We ran OFR2 on a neutral Cu vacancy in RhAuCu4 (F-43m) (24-atom cell, from the pure elements) (remark: doubtful: it includes the strain energy of another functional's geometry) and found that its E_f is 0.58 eV.

We ran SevenNet-l3i5 (machine-learned potential) on RbK4F5 (C2/m) and found that its lowest Γ-point phonon frequency excluding acoustic modes (imaginary reported as negative) is 67.80 cm-1.

We ran PET-OMat-S (machine-learned potential) on Pd3AuBi2Sb6 (R-3) and found that its K0 is 76 GPa.

We ran HISS on Sr3SSe2 (P-3m1) and found that its theoretical lowest direct bandgap is 4.122 eV and its direction-averaged hole mass mh (harmonic mean) is 0.515 m0.

When Sn_Sc in scandium monotelluride (P6_3/mmc) (25% Sn substitution) is calculated with HSE, the density of states N(E) averaged over approximately EF ± 0.4 eV is 0.472 states/eV per atom.

We ran r²SCAN on TiIr (Cmcm) and found that its formation enthalpy is -0.95 eV atom⁻¹.

We ran vdW-DF on neutral V_Y in Y4Si3 (I-43d) (supercell of 28 atoms) and found that its density of states N(E) averaged over approximately EF ± 0.4 eV is 0.544 states/eV per atom.

We ran HSE03 on the (010) surface plane of La8CuSn2 (P-1) (film 19.3 angstroms in thickness) and found that its density of states N(E) averaged over approximately EF ± 0.2 eV is 0.816 states/eV per atom.

We ran SG4 on the (11-20) surface of CsLaTe2 (R3m) (7.0 Å film) and found that its theoretical VBM–CBM gap is 1.32 eV.

We ran HSE on the (100) surface of LaCoNiAs2 (I-4m2) (8.1 Å film) (remark: doubtful: it includes the strain energy of another functional's geometry) and found that its γ_surf is 1.17 J/m^2.

We ran WC on SrScCuTe3 (Cmcm) (remark: doubtful: it includes the strain energy of another functional's geometry) and found that its formation enthalpy is -1.12 eV atom⁻¹.

When NbRhPtCu (I-4m2) is calculated with DFT-LDA, the density of states N(E) averaged over approximately EF ± 0.2 eV is 0.427 states/eV per atom and the mean carrier speed at the Fermi energy is 5.570 10⁵ m/s.